When MoCr2Si6 (C222) (+0.5% biaxial strain in the (001) plane) is calculated with PBE (remark: doubtful: the gap is so narrow that the bands may be inverted), the effective mass of electrons is 0.68 mₑ.
When SnGeSiN₄ (Pm, #6) ((100)-plane biaxial strain: -3.6%) is calculated with PBEsol, the effective mass of electrons is 0.32 mₑ.
When ordered Hf₀.₅Zr₀.₅O₂ (R-3m, #166) is calculated with r2SCAN, the effective mass of electrons is 0.96 mₑ.
We ran r2SCAN on Cs₂SnBrClI₄ (I4mm, #107) (+3% biaxial strain parallel to (001), zero out-of-plane strain) and found that its effective mass of electrons is 0.41 mₑ.
We ran PBEsol on ordered Si₀.₅Ge₀.₅O₂ (Pmn2₁, #31) and found that its effective mass of electrons is 0.37 mₑ.
We ran PBEsol+SOC on a freestanding sheet of GaSBr (in-plane strain: +1%, biaxial) (remark: doubtful) and found that its effective mass of electrons is 0.32 mₑ.
We ran r2SCAN on CdZn₂Al₂O₆ (R3m, #160) and found that its effective mass of electrons is 0.34 mₑ.
When Pb₃SeO₆ (Cmcm, #63) (3 GPa) is calculated with rVV10, the effective mass of electrons is 0.48 mₑ.
When InGaAl₂O₆ (P-3m1, #164) is calculated with LDA, the effective mass of electrons is 0.30 mₑ.
When Al₂ZrO₅ (Cmcm, #63) is calculated with PBEsol, the effective mass of electrons is 1.49 mₑ.
We ran PBEsol on ordered CdTe₀.₇₅Se₀.₂₅ (P-43m, #215) (same cell size and shape as Hg₄Te₃Se) and found that its effective mass of electrons is 0.05 mₑ.
When PbNb₂O₆ (R3, #146) ((0001)-plane biaxial strain: +0.5%) is calculated with r2SCAN (remark: doubtful), the effective mass of electrons is 5.32 mₑ.
We ran PBE on HfSi₃C₄ (P-4m2, #115) and found that its effective mass of electrons is 0.38 mₑ.
We ran vdW-DF-C09 on BaSrF₂Br₂ (R-3m, #166) (same cell size and shape as BaSrF₂Cl₂) and found that its effective mass of electrons is 0.76 mₑ.
When PbFe₂ZrO₆ (R3, #146) (-1% [0001] uniaxial strain) is calculated with PBE (remark: doubtful: the k-points may have missed a band edge, or a crossing of bands), the effective mass of electrons is 7.62 mₑ.
When Zr₃TiO₆Se₂ (Pm, #6) (6 GPa) is calculated with PBE (remark: doubtful), the effective mass of electrons is 2.55 mₑ.